DFT results

r2SCAN+rVV10 predicts that Hf4ZnGa10Al (P4mm) has an elongation of the equilibrium morphology of 1, a particle flatness (Wulff model) of 1.05, a surface energy weighted by Wulff facet area fractions of 1.53 J m⁻², an energy of formation of a 5 nm nanocrystal of -0.220 eV/atom, an equilibrium crystal shape (ECS) sphericity Ψ of 0.94 and a {001} Wulff area fraction of 11.4 %.
DFT-r2SCAN gives the (0001) facet of CrTa3Se6 (P6_322, no. 182) a r2SCAN E_ads(NH3, molecular) of -1.32 eV.